Calculated properties

When Ge3SSe5 (P31m) is calculated with vdW-DF2, the E_form is 0.0 eV per atom.
When ordered Hg0.5Mg0.5S0.75Te0.25 (Cm, no. 8) is calculated with DFT (PBEsol), the energy at which optical absorption first reaches 10 per micrometre is 1.913 eV, the reflectance (589 nm) is 24.46 %, the n at 589 nm is 2.838, the optical extinction coefficient at a wavelength of 589 nm is 0.545, the n at 193 nm is 2.170 and the optical extinction coefficient at a wavelength of 193 nm is 1.766.
We ran AM05 on VCd3 (Pm-3m) (-1% uniaxial strain along [110]) (remark: not the ground state) and found that its density of states N(E) averaged over approximately EF ± 0.2 eV is 1.025 states/eV per atom, its avg. Fermi velocity vF is 2.914 10⁵ m/s, its spin polarization near EF is 26.41 %, its max. atomic spin moment ms is 2.455 Bohr magnetons, its elastic strain energy is 0.520 meV atom⁻¹ and its uniaxial tensile stress (negative in compression) is -0.791 GPa.
When Ni12AlP3 (P4/mmm, no. 123) (at 3 GPa) is calculated with DFT (PBEsol), the density of states N(E) averaged over approximately EF ± 0.4 eV is 0.731 states/eV per atom.